Computed values

r2SCAN with half a core hole gives an O atom (neighbours In at 2.10 Å (which has 5 O), In at 2.12 Å (5 O), In at 2.13 Å (5 O); 2.85 Å from the defect) at an O vacancy (charge +2; the missing O was bonded to 1 In, 1 Ga and 1 Zn; nearest metals Zn at 2.3 Å, In at 2.6 Å, Ga at 2.7 Å, Zn at 3.2 Å and In at 3.4 Å) in amorphous InGaZnO4 (remark: such values missed their lab check; a learned potential made the glass) an O K-edge onset energy relative to that of the same atom in the defect-free cell of 0.00 eV and an O K-edge NEXAFS centroid shift referenced to the same atom without the defect of 0.02 eV.
CCSD(T)//ωB97X-D3(BJ) predicts that the gas-phase fragmentation of ZrCl3(OSiH3) into separated SiH3O⁺ (isomerized) and ZrCl3⁻ ions by inelastic electron scattering (remark: not checked against measurements; a ground state's spin is unsure) has a thermochemical reaction threshold ΔE(0 K) of 10.52 eV.
DLPNO-CCSD(T)/CBS//B3LYP-D4 plus ωB97M-V/SMD solvation gives the reaction of H3PO4 with SiF3–OSiH3 (model compound for SiO2) that cleaves the Si–O linkage in aqueous solution (explicit solvation by 3 further H2O, 1 mol dm⁻³ etchant, by an associative mechanism) (remark: this method missed its lab check) a free energy of the product complex with respect to the isolated reactants at 25 °C of 43.1 kJ/mol.
HSE06-D3(BJ) on r2SCAN+rVV10 geometries predicts that 4L-WS2 in the AbA/BaB/AbA/BaB stacking configuration (stacking order: bottom → top, anions: uppercase) (remark: not checked against measurements) has a dipole potential step (upper vacuum relative to lower vacuum) of 0.0 mV and a 2D polarization Pz (+z upward, normal to the layers) of 0.000 pC/m.
ωB97X-D3(BJ) predicts that gaseous IrHCl4 has a dipole moment of 0.36 D.
HSE06 on r2SCAN geometries gives an O atom (bonded to 3 In and 1 Zn; 3.13 Å from the defect) at an O vacancy holding one H (charge +1; as H on metal; the missing O was bonded to 1 In and 3 Zn; nearest metals Zn at 2.0 Å, Zn at 2.0 Å, In at 2.4 Å, Zn at 2.4 Å and Zn at 3.2 Å) in amorphous In-Zn oxide (In:Zn = 1:3) (remark: such values missed their lab check; a learned potential made the glass) a ¹⁷O C_Q of 3.29 MHz.
PBEsol on r2SCAN+rVV10 geometries predicts that rutile TiO2 with 4 Ti replaced by Mg and 8 by Ta in a supercell of 12 formula units (stress-free P42/mnm cell, most stable ordering found, in the frame of the ideal rutile cell with a ≤ b) (remark: this method missed its lab check) has a clamped-ion permittivity ε∞,a of 4.98, an ε^∞_bb of 4.98 and an ε∞ along c of 5.47.
ωB97M-V//r2SCAN+rVV10 gives the reaction Al(CH3)* + F* + CH4(g) → Al(CH3)2* + HF(g) at a top Al atom (originally bonded to 5 F) on alpha-AlF3 (01-12), 5-fold coordinated site (in-plane supercell area: 1.92 nm2) (remark: not checked against measurements; a state may be metastable) a ΔE_uptake of the ligand of 3.15 eV.
optB88-vdW//r2SCAN+rVV10 predicts that MoO2Cl2 adsorbed on NH-terminated TiN(111) (a full NH monolayer on the sites of the next N layer) (0.93 nm² periodic slab model) (remark: not checked against measurements; crowded by its periodic images; the adsorbed molecule is an ion) has an energy of molecular adsorption, with negative values meaning bound of -1.08 eV.
r2SCAN-D4//PBE0-D3(BJ) gives the gas-phase reaction Al(CH3CH(CH2)CH3)2(CH3) → Al(CH3CH(CH2)CH3)(CH3) + CH3CH(CH2)CH3 (remark: not checked against measurements) a ΔH_298K of reaction of 299.1 kJ/mol.
ωB97X-D3(BJ) predicts that gaseous HfCp2(OH)⁺ (singlet, cation of: bis(cyclopentadienyl)(hydroxo)hafnium) has a stockholder (Hirshfeld) charge on Hf of 0.78 e, a partial charge per Cp ligand (Hirshfeld) of 0.19 e and a Hirshfeld (stockholder) charge of coordinated OH of -0.16 e.
PBEsol on r2SCAN+rVV10 geometries predicts that a free-standing (001) film of 2 cation layers cut from brookite (Pbca) TiO2 (indexed on a 9.2 × 5.4 × 5.1 Å cell, bare) (remark: not checked against measurements; the film left that phase as it relaxed, and what it became depends on the search; these methods wrongly put other TiO2 phases below rutile) has a formation energy from the bulk rutile polymorph (P42/mnm) of 444.3 meV per cation.
HSE06 on r2SCAN+rVV10 geometries predicts that Si-doped polar orthorhombic (Pca2_1) ZrO2 with Si on 6.25% of cation sites, the dopants filling adjacent cation planes normal to the polar phase's c axis in turn (unstressed, Zr30Si2O64 simulation cell, uniform polarization switching through a tetragonal intermediate structure) (remark: not checked against measurements; the path passes a structure below both polar states) has a transition-state energy for polarization switching, relative to the initial polar state of 3.0 meV per formula unit.
DFT (PBEsol) gives the band of the skeletal bend at Ge bonded to two F and four O (mixed with the symmetric Ge-F stretch of F bonded to two Ge; 3 modes per cell) on fluorinated rutile GeO2(110), with 5.6 terminal F and 5.6 bridging F per nm² (slab model with a cell area of 1.1 nm²) (remark: such values missed their lab check in r2SCAN+rVV10) an intensity-weighted average harmonic wavenumber of 519 cm^-1.
RPBE + a Boltzmann size-effect model gives Pd2CaP2 (space group #139) (orientation-averaged, single crystal, diffuse surface scattering (p = 0)) (remark: not checked against measurements; its bulk resistivity comes from a calculation that missed its lab check) a resistivity at 295 K for a film thickness of 5 nm of 41.8 micro-ohm cm, a resistivity at 295 K for a film thickness of 10 nm of 34.0 micro-ohm cm, a resistivity at 295 K for a film thickness of 20 nm of 30.0 micro-ohm cm and a resistivity at 295 K for a film thickness of 50 nm of 27.7 micro-ohm cm.
HISS predicts that a Se(O) center in α-Al2O3 (space group #167) (spin state with total moment 0 μB for defect charge +2 and 1 μB for defect charge +1) (remark: one charge is never the lowest (negative U); a lower electronic state was found; one vibration describes it poorly; such values missed their lab check) has a Huang–Rhys factor S for relaxation in charge state +2 from the geometry of charge state +1 of 60, a ħΩ (charge +2, +2/+1 configuration coordinate) of 39 meV, a Huang–Rhys factor S for relaxation in charge state +1 from the geometry of charge state +2 of 97, a ħΩ (charge +1, +2/+1 configuration coordinate) of 27 meV and a free-to-bound emission linewidth at 0 K (electron capture in charge state +2) of 0.70 eV.
HSE06 hybrid DFT predicts that an adatom of Cl on free-standing monolayer 1T-ZrS2 (remark: one charge is never the lowest in HSE06 (negative U); such values missed their lab check) has an E(+/0) - E_VBM of 1.39 eV, an E_CBM - E(+/0) of 0.66 eV, a (+1/0) charge transition level relative to the vacuum level of -5.72 eV, an E(0/−) - E_VBM of 0.51 eV, an E_CBM - E(0/−) of 1.54 eV and a (0/-1) charge transition level relative to the vacuum level of -6.60 eV.
r2SCAN + Boltzmann transport with a constant mean free path predicts that PdZrGe (space group #62) (r2SCAN-optimized geometry with lattice parameters b < a < c) (remark: this method missed its lab check; its Fermi surface is small, so slight doping could change this greatly; the bands' parts of the mean Hall coefficient nearly cancel, so unequal scattering could change even its sign) has an apparent carrier concentration from the magnitude of the mean Hall coefficient at 295 K of 0.203 ×10²² cm⁻³ and a Hall mobility per nm of mean free path at 295 K of 1.71 cm2/V·s.
r2SCAN meta-GGA gives an O atom (bonded to 1 Ga and 3 Zn; 3.45 Å from the defect) at interstitial H (charge -1; as H on metal; nearest metals Zn at 1.7 Å, Zn at 1.9 Å, Ga at 2.4 Å, Ga at 3.2 Å and Zn at 3.3 Å) in amorphous Ga-Zn oxide (Ga:Zn = 1:1) (remark: not checked against measurements; a learned potential made the glass; usually not the lowest form at this charge; without the cell's charged background, about 0.2 eV higher per unit of positive charge; with the core hole its sign may differ) an initial-state O 1s core-level binding energy shift relative to the O average in the defect-free film of 0.20 eV and an initial-state O 1s core-level binding energy shift relative to the same atom in the defect-free structure of 0.00 eV.
harmonic transition-state theory on optB88-vdW//rev-vdW-DF2 gives the reaction Cu(CH3N(CH3)CH2CH(CH2)O)(dmap)* → Cu(dmap)* + CH3N(CH3)CH2CH(CH2)O* on Al-terminated θ-CuAl2(001) (dmap: 1-dimethylamino-2-propoxide) (remark: the same calculation in rev-vdW-DF2 missed its lab check on barriers; the surface itself rearranges; the barrier may be too low, as DFT didn't follow the whole path) a log10(k_rev/s⁻¹) at 300 °C, per site at unit coverages of 0.7.
PBEsol+SOC + Landauer transport gives the hcp Os (31-41) twin boundary (remark: the same calculation in r2SCAN missed its lab check) a Sharvin-corrected specific resistance of 1.63 fΩ m², a ⟨R⟩, average electron reflection probability of 64.9 % and a ballistic Landauer conductance per unit area of 0.3987 ×10¹⁵ S/m².
HSE06 ΔSCF predicts that an O atom (bonded to 1 Si at 1.59 Å and 1 Al at 1.74 Å with an angle of 117°; 5.3 Å into the amorphous Al2SiO5 from the interface at the N face (000-1) of GaN) in a stack of Al2SiO5-on-GaN heterostructure with (0001) substrate orientation (remark: atoms' shifts narrowly missed their lab check; one small model of the interface) has an O 1s binding energy shift relative to the average inside the amorphous Al2SiO5 of -0.94 eV.
rev-vdW-DF2 gives the reaction cyclo[CH(SiH)CHCHCHCH]* → (Cp)* + SiH* on Ni/Si-terminated NiSi(010) (axes b < a < c) (remark: not checked against measurements) an energy change of the surface reaction, each species adsorbed on its own of -0.24 eV.
LAK on r2SCAN geometries predicts that a Zn atom (bonded to 4 O; 3.23 Å from the defect) at an O vacancy holding one H (charge -1; as H on metal; the missing O was bonded to 4 Zn; nearest metals Zn at 1.8 Å, Zn at 1.9 Å, Zn at 2.4 Å, Zn at 2.6 Å and Zn at 3.2 Å) in a-In-Zn-O (cation ratio In:Zn = 1:5) (remark: such values missed their lab check; a learned potential made the glass; it may ionize in a larger cell; metals trap two of the electrons, and in HSE06 such forms are almost never as stable as charge +1) has a C_Q (e²qQ/h) of ⁶⁷Zn of 21.1 MHz.